Calculated properties

Q: What does r²SCAN give for Ba1 Mg6 [Pnma]?
A: The mean Bader atomic volume of barium is 31.7 Å^3 and the mean Bader atomic volume of magnesium is 26.7 Å^3.

Task: estimate the r²SCAN+U result for F9 In3 V2 [R-3c].
Answer: mean Bader atomic volume of indium 28.3 Å^3, mean Bader atomic volume of vanadium 7.9 Å^3 and mean Bader atomic volume of fluorine 14.9 Å^3

Task: estimate the r²SCAN result for Au1 Pd3 Ti1 [P-1].
Answer: mean Bader atomic volume of titanium 9.7 Å^3, mean Bader atomic volume of palladium 16.2 Å^3 and mean Bader atomic volume of gold 18.7 Å^3

Q: What does r²SCAN give for Ba1 P2 Pd4 Sn1 [P4/mmm]?
A: The mean Bader atomic volume of barium is 26.5 Å^3, the mean Bader atomic volume of palladium is 19.1 Å^3, the mean Bader atomic volume of tin is 18.7 Å^3 and the mean Bader atomic volume of phosphorus is 21.1 Å^3.

Task: estimate the r²SCAN+rVV10 result for Ge1 O1 Se1 [C2].
Answer: mean Bader atomic volume of germanium 11.6 Å^3, mean Bader atomic volume of oxygen 17.6 Å^3 and mean Bader atomic volume of selenium 36.0 Å^3

Task: estimate the r²SCAN result for Ge3 Rh2 [C2/m].
Answer: mean Bader atomic volume of rhodium 16.9 Å^3 and mean Bader atomic volume of germanium 15.7 Å^3

Task: estimate the r²SCAN result for Ga2 Pt1 Sc8 [C2/m].
Answer: mean Bader atomic volume of scandium 15.9 Å^3, mean Bader atomic volume of platinum 40.1 Å^3 and mean Bader atomic volume of gallium 35.0 Å^3

Task: estimate the r²SCAN+rVV10 result for Mg2CdBr6·12H2O [R-3].
Answer: mean Bader atomic volume of magnesium 4.6 Å^3, mean Bader atomic volume of cadmium 17.1 Å^3, mean Bader atomic volume of oxygen 18.2 Å^3, mean Bader atomic volume of hydrogen 2.4 Å^3 and mean Bader atomic volume of bromine 38.1 Å^3

Task: estimate the r²SCAN result for Mg1 O4 Sc2 [Fd-3m].
Answer: mean Bader atomic volume of magnesium 5.6 Å^3, mean Bader atomic volume of scandium 8.2 Å^3 and mean Bader atomic volume of oxygen 15.4 Å^3

Q: What does r²SCAN+U give for Cl6 Cu4 F1 V1 [Cm]?
A: The mean Bader atomic volume of copper is 13.9 Å^3, the mean Bader atomic volume of vanadium is 10.7 Å^3, the mean Bader atomic volume of chlorine is 26.8 Å^3 and the mean Bader atomic volume of fluorine is 12.8 Å^3.

Q: What does r²SCAN give for Fe1 La1 Si2 [Pnma]?
A: The mean Bader atomic volume of lanthanum is 21.2 Å^3, the mean Bader atomic volume of iron is 14.2 Å^3 and the mean Bader atomic volume of silicon is 19.7 Å^3.

Task: estimate the r²SCAN result for Ag2 Ga1 Mg4 [R-3m].
Answer: mean Bader atomic volume of magnesium 7.7 Å^3, mean Bader atomic volume of silver 40.0 Å^3 and mean Bader atomic volume of gallium 29.4 Å^3

Task: estimate the r²SCAN result for Au4 Cu2 Pd3 [C2/m].
Answer: mean Bader atomic volume of palladium 15.3 Å^3, mean Bader atomic volume of copper 11.2 Å^3 and mean Bader atomic volume of gold 17.5 Å^3

Task: estimate the r²SCAN+rVV10 result for Ba2 Se4 Te1 [P21/m].
Answer: mean Bader atomic volume of barium 27.5 Å^3, mean Bader atomic volume of tellurium 27.4 Å^3 and mean Bader atomic volume of selenium 35.2 Å^3

Task: estimate the r²SCAN+rVV10 result for Ge1 K3 Se3 [C2/m].
Answer: mean Bader atomic volume of potassium 22.8 Å^3, mean Bader atomic volume of germanium 16.9 Å^3 and mean Bader atomic volume of selenium 43.4 Å^3

Q: What does r²SCAN give for As2 Ba1 Ga2 O7 [R32]?
A: The mean Bader atomic volume of barium is 26.2 Å^3, the mean Bader atomic volume of gallium is 9.1 Å^3, the mean Bader atomic volume of arsenic is 20.8 Å^3 and the mean Bader atomic volume of oxygen is 17.1 Å^3.

Task: estimate the r²SCAN result for Nd4 O19 Os6 [I23].
Answer: mean Bader atomic volume of neodymium 16.7 Å^3, mean Bader atomic volume of osmium 10.6 Å^3 and mean Bader atomic volume of oxygen 12.1 Å^3

Task: estimate the r²SCAN result for Ag1 Au1 Zn5 [P4/mmm].
Answer: mean Bader atomic volume of silver 18.4 Å^3, mean Bader atomic volume of gold 23.7 Å^3 and mean Bader atomic volume of zinc 14.1 Å^3

Task: estimate the r²SCAN result for Al1 Se8 Zr4 [F-43m].
Answer: mean Bader atomic volume of aluminum 6.9 Å^3, mean Bader atomic volume of zirconium 14.2 Å^3 and mean Bader atomic volume of selenium 31.9 Å^3

Q: What does r²SCAN give for Mg2SnTa2O8 [C2/c]?
A: The mean Bader atomic volume of magnesium is 4.8 Å^3, the mean Bader atomic volume of tin is 18.7 Å^3, the mean Bader atomic volume of tantalum is 9.5 Å^3 and the mean Bader atomic volume of oxygen is 14.4 Å^3.

Q: What does r²SCAN give for As1 La1 O3 [P21/c]?
A: The mean Bader atomic volume of lanthanum is 18.2 Å^3, the mean Bader atomic volume of arsenic is 15.0 Å^3 and the mean Bader atomic volume of oxygen is 14.2 Å^3.

Task: estimate the r²SCAN result for Hf4TiC5 [I4/m].
Answer: mean Bader atomic volume of hafnium 10.9 Å^3, mean Bader atomic volume of titanium 8.5 Å^3 and mean Bader atomic volume of carbon 13.7 Å^3

Q: What does r²SCAN+U give for NiMnIO6 [C2/c]?
A: The mean Bader atomic volume of nickel is 8.2 Å^3, the mean Bader atomic volume of manganese is 8.6 Å^3, the mean Bader atomic volume of iodine is 8.4 Å^3 and the mean Bader atomic volume of oxygen is 11.9 Å^3.

Task: estimate the r²SCAN result for Cu1 Ge4 Rh3 Y2 [P-4m2].
Answer: mean Bader atomic volume of yttrium 15.6 Å^3, mean Bader atomic volume of rhodium 20.5 Å^3, mean Bader atomic volume of copper 14.5 Å^3 and mean Bader atomic volume of germanium 16.9 Å^3

Q: What does r²SCAN give for Bi2 Pd3 Sb2 [C2/m]?
A: The mean Bader atomic volume of palladium is 19.8 Å^3, the mean Bader atomic volume of bismuth is 25.8 Å^3 and the mean Bader atomic volume of antimony is 26.1 Å^3.

Task: estimate the r²SCAN result for LaMg3Rh [P21/m].
Answer: mean Bader atomic volume of lanthanum 24.7 Å^3, mean Bader atomic volume of magnesium 16.8 Å^3 and mean Bader atomic volume of rhodium 41.5 Å^3

Q: What does r²SCAN give for Cu1 Mg1 Pt1 Zr1 [F-43m]?
A: The mean Bader atomic volume of magnesium is 5.5 Å^3, the mean Bader atomic volume of zirconium is 13.7 Å^3, the mean Bader atomic volume of platinum is 29.1 Å^3 and the mean Bader atomic volume of copper is 18.5 Å^3.

Q: What does r²SCAN+rVV10 give for Br6 Rb1 Sc1 Tl2 [R-3]?
A: The mean Bader atomic volume of rubidium is 28.7 Å^3, the mean Bader atomic volume of thallium is 35.9 Å^3, the mean Bader atomic volume of scandium is 10.3 Å^3 and the mean Bader atomic volume of bromine is 39.5 Å^3.

Task: estimate the r²SCAN+rVV10 result for Hf1 Ra2 S2 Se2 [I4/mmm].
Answer: mean Bader atomic volume of radium 31.1 Å^3, mean Bader atomic volume of hafnium 12.3 Å^3, mean Bader atomic volume of selenium 40.3 Å^3 and mean Bader atomic volume of sulfur 26.4 Å^3

Task: estimate the r²SCAN result for Co3 P2 Sr1 [C2/m].
Answer: mean Bader atomic volume of strontium 17.9 Å^3, mean Bader atomic volume of cobalt 11.6 Å^3 and mean Bader atomic volume of phosphorus 18.6 Å^3

Task: estimate the r²SCAN result for N7 Ra1 Si4 Yb1 [P63mc].
Answer: mean Bader atomic volume of radium 23.6 Å^3, mean Bader atomic volume of ytterbium 12.2 Å^3, mean Bader atomic volume of silicon 3.5 Å^3 and mean Bader atomic volume of nitrogen 15.3 Å^3

Task: estimate the r²SCAN result for In3 Mg2 Sn4 [C2/m].
Answer: mean Bader atomic volume of magnesium 8.0 Å^3, mean Bader atomic volume of indium 27.5 Å^3 and mean Bader atomic volume of tin 35.4 Å^3